| compound | space group | theory | remark | formation energy [eV/atom] |
|---|---|---|---|---|
| titanium molybdenum tin sulfide TiMoSnS$_6$ | R3, No. 146 | HSE06 hybrid DFT | doubtful: it includes the strain energy of another functional's geometry | -0.67 |
| gallium germanide Ga$_7$Ge$_5$ | Cm, No. 8 | optB86b-vdW | doubtful: it includes the strain energy of another functional's geometry | 0.10 |
| NbRh | P4/mmm | r2SCAN meta-GGA | - | -0.46 |
| Nb4W2CoAl | R-3m | HSE06 hybrid DFT | doubtful: it includes the strain energy of another functional's geometry | -0.12 |
| magnesium silver tin telluride MgAg$_2$SnTe$_4$ | Ama2, No. 40 | r2SCAN meta-GGA | - | -0.38 |
| Ge$_5$Si$_7$C$_4$ | Pm, No. 6 | DFT (PBEsol) | - | 0.33 |
| niobium vanadium sulfide Nb$_3$VS$_8$ | P$\bar{6}$m2, No. 187 | HSE06+D3(BJ) | - | -1.24 |
| intermetallic Co$_2$Sn$_3$ | R$\bar{3}$c, No. 167 | BEEF-vdW | doubtful: it includes the strain energy of another functional's geometry | 0.06 |
| hafnium silver silicide HfAgSi$_2$ | P4/nmm, No. 129 | DFT-LDA | doubtful: it includes the strain energy of another functional's geometry | -0.37 |
| intermetallic ZrCo$_5$Al$_2$ | R$\bar{3}$m, No. 166 | MACE-MPA-0 (machine-learned potential) | - | -0.34 |
| silver vanadium selenide Ag$_3$VSe$_4$ | Imm2, No. 44 | r2SCAN meta-GGA | doubtful: it includes the strain energy of another functional's geometry | -0.30 |
| magnesium silver zinc selenide MgAgZn$_2$Se$_4$ | Ama2, No. 40 | PET-OMat-S (machine-learned potential) | - | -0.62 |
| intermetallic Ta$_4$NbV$_3$Fe$_4$ | P2/m, No. 10 | r2SCAN meta-GGA | - | 0.01 |
| intermetallic NiAu | R$\bar{3}$m, No. 166 | DFT-LDA | - | 0.24 |
| sodium lithium silver iodide NaLi$_2$AgI$_4$ | Aem2, No. 39 | DFT (PBEsol) | - | -1.10 |
| HfMo2Se8 | P-3m1 | DFT-LDA | doubtful: it includes the strain energy of another functional's geometry | -0.19 |